First-principles data

When the neutral Ag vacancy (site 5 of 7) in Au3Ag7In2 (space group P3m1, #156) (48-atom cell) is calculated with DFT (PBEsol), the density of states N(E) averaged over approximately E_F ± 0.4 eV is 0.323 states/eV per atom. We ran r2SCAN-L on MgTiPd2 (space group Cmmm, #65) and found that its density of states N(E) averaged over approximately E_F ± 0.4 eV is 0.838 states/eV per atom. We ran r2SCAN+SOC on HT-TiPtGe (space group Pnma, #62) and found that its density of states N(E) averaged over approximately E_F ± 0.4 eV is 0.413 states/eV per atom. We ran HISS on Hf5TiC2N4 (space group P-3m1, #164) and found that its density of states N(E) averaged over approximately E_F ± 0.4 eV is 0.199 states/eV per atom. We ran DFT (LDA) on the neutral Cu vacancy (site 3 of 3) in AgCu3Al2 (space group P3m1, #156) (54-atom cell) and found that its density of states N(E) averaged over approximately E_F ± 0.4 eV is 0.300 states/eV per atom. We ran DFT (PBEsol) on Sc at the Ti position in HfTiSi (space group P31m, #157) (1 in 9) and found that its density of states N(E) averaged over approximately E_F ± 0.4 eV is 0.732 states/eV per atom. We ran TM on Hf at the Ti position (7-fold site) in Ti5Te4 (space group I4/m, #87) (1 in 15) and found that its density of states N(E) averaged over approximately E_F ± 0.4 eV is 0.877 states/eV per atom. We ran DFT (PBEsol) on WRu3Si2 (space group P4/mmm, #123) and found that its density of states N(E) averaged over approximately E_F ± 0.4 eV is 0.417 states/eV per atom, its G_VRH is 141.0 GPa, its Hill Young's modulus E_H is 365.9 GPa, its elastic constant C11 is 559.4 GPa, its elastic constant C12 is 140.8 GPa and its elastic constant C13 is 206.5 GPa.